First-principles data

rock-salt rubidium bromide (110) surface in Fm-3m, 19.4-Å-thick slab
functional: SevenNet-l3i5 (machine-learned potential)
surface energy γ: 0.17 J/m²

SnSi2Ge3 in P3m1, Sb_Ge center (next to 1 Si and 3 Sn), 1 in every 12 substituted
functional: GGA-PBE
unit-cell parameter a: 4.123 Å
cell parameter along the c axis: 10.20 Å
mean distance between the dopant and its 4 nearest neighbours: 2.741 Å
lattice volume change on a per-atom basis: 2.358 %

Ga6AlIn5As3Sb9 in Cm
functional: PET-OMat-S (machine-learned potential)
bulk modulus B0: 43 GPa

Rh in Fm-3m
functional: revPBE
near-Fermi-level density of states (DOS, window half-width ≈ 0.2 eV): 1.274 states/eV per atom
average vF: 6.202 10⁵ m/s

lanthanum yttrium zirconium oxide (LaYZr2O7) in Imma
functional: SevenNet-0+D3(BJ) (machine-learned potential)
volume per atom: 13.9 Å³/atom

AlCu, (100) film, about 9 Å thick, with Ti for the outermost Al
functional: GGA-PBE
E_vac − EF: 3.28 eV

ordered SnS1.5Se0.5 in Cm
functional: PBE+D3(BJ)
remark: doubtful
effective mass of electrons: 0.36 m0

theta-aluminium oxide (100) surface, 17.4-Å-thick slab
functional: MS2
remark: doubtful: it includes the strain energy of another functional's geometry
surface energy γ: 0.82 J/m²
experiment: Al2O3 (phase not stated): mean surface energy 0.905 J/m² (polycrystal)

α-quartz silicon dioxide (0001) surface, 7.3-Å-thick slab
functional: HSE06@PBE
calculated band gap Eg: 5.53 eV
experiment: bulk SiO2 (quartz, P3121): band gap 9.0 eV (approximate)

lithium hydride in I4/mmm, Pb_Li center, doped at 1 in 27, biaxially strained by -1% in the (001) plane
functional: GGA-PBEsol
remark: doubtful
net spin magnetic moment per cell: 0.217 μ_B
maximum site-projected spin moment: 0.039 μ_B

silver diphosphide in P21/c, neutral Ag_i center, 24-atom simulation cell, P-rich chemical potentials
functional: GGA-PBE
E_form: 2.28 eV

Ca3MnO4 in C2/m, (010) surface, 8.3 Å film
functional: PBE+U
maximum site-projected spin moment: 4.588 μ_B

PbSiGe2 in R3m
functional: MACE-MPA-0 (machine-learned potential)
elastic tensor component C44: 17.64 GPa

Pt3TeSe5 in P3m1, neutral V_Pt center (site 2 of 3), cell size N_atoms = 36
functional: r2SCAN+D3(BJ)
mean radial shift ⟨Δr⟩ of the defect's first neighbours (negative if inward): 0.092 Å
largest displacement of a host atom: 0.324 Å

HfSnS2Se2 in P2/m, neutral Sn_i center, 24-atom simulation cell, with respect to the elemental phases
functional: PBE+D3(BJ)
E_form: -0.20 eV

potassium hexafluororhodate(IV) in P-3m1, (10-10) surface plane, 4.9-Å-thick slab
functional: GGA-PBEsol
near-Fermi-level density of states (DOS, window half-width ≈ 0.2 eV): 0.798 states/eV per atom
spin polarization ratio near the Fermi energy: -97.75 %
maximum site-projected spin moment: 0.527 μ_B

Ta in Im-3m, (110) surface, 11.6 Å film
functional: DFT-LDA
remark: doubtful: it includes the strain energy of another functional's geometry
surface energy γ: 2.68 J/m²
experiment: Ta (bcc, Im-3m): mean surface energy 2.8 J/m²

beta-FeB in Pnma, (010) surface, 7.4 Å film
functional: GGA-PBE
average nearest-neighbor distance: 1.932 Å
film thickness (nucleus to nucleus): 5.819 Å
shortest interatomic distance: 1.765 Å

spinel cadmium indium oxide, neutral V_Cd center, 28-atom simulation cell, with respect to the elemental phases
functional: GGA-PBE
E_form: 5.44 eV

ordered Zr0.75Ti0.25Se2 in Pmm2, 2D sheet, 2 ML
functional: r2SCAN+D3(BJ)
cleavage energy: 0.35 J/m²

scheelite-type hafnium germanate, neutral V_O center, 24-atom simulation cell, with respect to the elemental phases
functional: GGA-PBEsol
remark: doubtful
E_form: 4.14 eV

wurtzite AlN in P63mc, neutral O interstitial, 36-atom cell
functional: GGA-PBEsol
largest displacement of a host atom: 0.531 Å

zirconium tantalum nitride (ZrTaN2) in C2/m
functional: GGA-PBEsol
volume per atom: 11.1 Å³/atom

ScGaN2 in R-3m, Mg substituting for Ga, 1 in 7
functional: MACE-MPA-0 (machine-learned potential)
substitution energy E_sub: -1.84 eV

Al2PSb in P3m1
functional: HSE06@PBE
calculated band gap Eg: 0.91 eV

RuCuAl4 in P4/nmm
functional: PBE+rVV10L
remark: doubtful: it includes the strain energy of another functional's geometry
E_form: -0.22 eV atom⁻¹

sodium lithium aluminum oxide (Na3LiAl4O8) in C2, neutral V_Al center (site 1 of 3), cell size N_atoms = 32
functional: r²SCAN
mean radial shift ⟨Δr⟩ of the defect's first neighbours (negative if inward): 0.366 Å
largest displacement of a host atom: 0.470 Å

tantalum tungsten titanium carbide (Ta2W2TiC5) in I4/mmm
functional: r²SCAN
near-Fermi-level density of states (DOS, window half-width ≈ 0.2 eV): 0.354 states/eV per atom

ordered InP0.5Sb0.5 in R3m, Si_P center, 25% Si doping
functional: GGA-PBEsol
near-Fermi-level density of states (DOS, window half-width ≈ 0.4 eV): 0.188 states/eV per atom

lanthanum dihydride, slab cut parallel to the (111) plane, with a thickness of about 10 Å
functional: GGA-PBE
E_vac − EF: 2.36 eV

α-stannous oxide
functional: DFT-LDA
near-Fermi-level density of states (DOS, window half-width ≈ 0.4 eV): 0.042 states/eV per atom

Bi2Sb2Se3Te3, 2D sheet
functional: revTPSS
remark: doubtful
conduction band minimum below the vacuum level: 4.98 eV